r2SCAN+rVV10 run on Ta₂Sn₃S₃Se₇ (P3m1, trigonal) finished: heat of formation = -0.64 eV/atom
DFT (r2SCAN) run on Sc2PdSi2 (C2/m), +1.2% uniaxial strain along [001] finished: strain-induced change in total energy = 1.255 meV per atom, uniaxial stress σ (positive in tension) = 1.954 GPa
optB86b-vdW run on TiRu7 (Fm-3m), on the lattice of TiCo7 finished: density of states N(E) averaged over approximately EF ± 0.2 eV = 0.795 states/eV per atom
optB86b-vdW run on MnFe2Al (I4/mmm) (remark: doubtful: it includes the strain energy of another functional's geometry) finished: heat of formation = -0.23 eV/atom
BEEF-vdW run on V₇Rh (Im3̄m, cubic) finished: density of states N(E) averaged over approximately EF ± 0.2 eV = 1.302 states/eV per atom, VRH shear modulus G = 42.92 GPa, E_Hill = 120.1 GPa, elastic constant C11 = 309.6 GPa, elastic constant C12 = 142.8 GPa, elastic constant C44 = 26.57 GPa
rMS-RPBEl run on SnMo3S6Te2 (P3m1) finished: density of states N(E) averaged over approximately EF ± 0.4 eV = 0.102 states/eV per atom
rVV10 run on SbB₂N₃ (P6₃/m, hexagonal) finished: heat of formation = -0.19 eV/atom
MACE-MPA-0 (machine-learned potential) run on Mg₂Hg₃Se₄Te (Imm2, orthorhombic) finished: heat of formation = -0.58 eV/atom
r2SCAN+D3(BJ) run on Hf2TaSe4Te2 (C2/m), +0.75% shear strain between [010] and [001] finished: mean nearest-neighbour (NN) spacing = 2.664 angstrom, distance from selenium to the closest atom in its first coordination shell = 2.621 angstrom, longest Se–X distance (X = first-shell neighbor) = 2.699 angstrom
PBEsol+DMFT run on YMnPdP₂ (I4̄m2, tetragonal), in the unit cell of YMnNiP₂ finished: theoretical electronic band gap = 0.00 eV
TASK run on Ba₂Si₃O₈ (P2₁, monoclinic) finished: effective mass of electrons = 0.51 m0
DFT-LDA run on PbGe₂SeTe₂ (Cm, monoclinic) finished: theoretical lowest direct bandgap = 0.639 eV